Fm-3m Ar(100) on R-3 BaSnF6(10-10) | r²SCAN+rVV10 | ideal work of separation: 0.0952 J/m² | minimum distance across the interface d_min: 3.07 Å | dipole-induced potential shift at the interface: -0.191 eV
Fm-3m NaCl(100) on P41212 MgAs4(100), fit 3 | r²SCAN+rVV10 | ideal work of separation: 0.213 J/m² | minimum distance across the interface d_min: 2.52 Å | dipole-induced potential shift at the interface: -0.476 eV
V(110) on TiN(110) | r²SCAN+rVV10 | ideal work of separation: 4.47 J/m² | work of adhesion (limited to the metal's work of cohesion): 4.47 J/m² | contact angle: 58.1 ° | metal–substrate distance: 1.40 Å
Pt(111) grown on NbIr3(111) | r²SCAN+rVV10 | ideal work of separation: 5.14 J/m² | minimum distance across the interface d_min: 2.73 Å | CPD: 0.533 eV
Sb2S3(100) grown on Sb2Se3(100) | r²SCAN+rVV10 | ideal work of separation: 0.428 J/m² | minimum distance across the interface d_min: 3.49 Å | dipole-induced potential shift at the interface: 0.117 eV
KBr(100) grown on NaF(100) | r²SCAN+rVV10 | ideal work of separation: 0.224 J/m² | minimum distance across the interface d_min: 2.84 Å | dipole-induced potential shift at the interface: 0.157 eV
Sr2ZnN2(001) grown on cubic GeTe(100) | r²SCAN+rVV10 | ideal work of separation: 0.669 J/m² | minimum distance across the interface d_min: 3.32 Å | dipole-induced potential shift at the interface: -2.27 eV
IrO2(110) grown on Mo3B2(100) | r²SCAN+rVV10 | ideal work of separation: 4.84 J/m² | minimum distance across the interface d_min: 1.47 Å | CPD: 1.47 eV
Pnma SrNbO3(100) on F-43m GaAs(110) | r²SCAN+rVV10 (remark: this method failed a lab check: work of separation) | ideal work of separation: 1.25 J/m²
Fm-3m Pt(111) on I4/mcm CuAl2(110) | r²SCAN+rVV10 | ideal work of separation: 5.05 J/m² | minimum distance across the interface d_min: 2.45 Å | CPD: 1.32 eV
cubic La(100) grown on LiCl(100) | r²SCAN+rVV10 (remark: this method failed a lab check: work of separation) | ideal work of separation: 0.618 J/m²
AlAsO4(0001) grown on ZrSe2(0001) | r²SCAN+rVV10 | ideal work of separation: 0.299 J/m² | minimum distance across the interface d_min: 2.57 Å | dipole-induced potential shift at the interface: 0.668 eV